formula  symmetry  case  method  remark  result  lab value
BeZnGe2N4  Ama2  -  HSE06 hybrid DFT  -  calculated band-gap energy 3.10 eV  -
InGaWO6  P-31c  -1.5% [0001] uniaxial strain  PET-MAD-S 1.6 (machine-learned potential)  -  energy difference ΔE with respect to the unstrained lattice 1.190 meV atom⁻¹; uniaxial stress (tension positive) -2.257 GPa  -
HfSnS3Se  Pm  -  SevenNet-0+D3(BJ) (machine-learned potential)  -  Hill-averaged shear modulus G_H 18.02 GPa; Young's modulus (Voigt–Reuss–Hill average) 46.41 GPa; Voigt-Reuss-Hill Poisson ratio ν_VRH 0.288  -
HfSeHBr  R3m  -  vdW-DF2  -  conduction-band effective mass 0.76 m0  -
Nb3Ni2  P63/mmc  -  MS0  -  calculated band-gap energy 0.00 eV  -
Sb4Te3  R-3m  -3% [11-20] uniaxial strain  r2SCAN meta-GGA  -  average strain perpendicular to the loading direction 1.498 %  -
Zr3ScPt4Pd8  I4/mmm  -  HSE06 hybrid DFT  -  calculated band-gap energy 0.00 eV  -
Cs2S5  C2/m  -  HSE06 hybrid DFT  -  E_f -0.53 eV/atom  -
Nb4Mo3Ni2  P-3m1  -1.5% [1-100] uniaxial strain  DFT-LDA  -  N(E) within ~0.2 eV of E_F 1.095 states/eV per atom  -
InTi4NiSe8  F-43m  -  HSE06 hybrid DFT  -  maximum local spin moment 0.559 Bohr magnetons  -
Ru2Co3PtAl2  Pmmm  -  MACE-MPA-0 (machine-learned potential)  -  E_f -0.24 eV/atom  -
Nb7C2N5  Immm  -1% isotropic strain within the (010) plane  r2SCAN meta-GGA  -  d_max from N to its first coordination shell 2.244 Å; out-of-plane strain ε_⊥ for the (010) orientation 0.510 %  -
AuAlGeSe4  I-4  -  HSE06 hybrid DFT  -  calculated lowest direct bandgap 1.873 eV; Hill-averaged shear modulus G_H 21.66 GPa; Young's modulus (Voigt–Reuss–Hill average) 54.55 GPa; c11 55.43 GPa; c12 24.98 GPa; c13 30.32 GPa  -
TaOsP  Pnma  -  MS-PBEl  doubtful: it includes the strain energy of another functional's geometry  E_f -0.53 eV/atom  -
ordered PbCd0.5Hg0.5Se2  P3m1  -  DFT (PBEsol)  -  E_f -0.33 eV/atom  -
alpha-cristobalite SiO2  P41212  -  HSE06 hybrid DFT  -  calculated band-gap energy 7.40 eV  SiO2 (phase not stated): band gap 9.0 eV (indirect)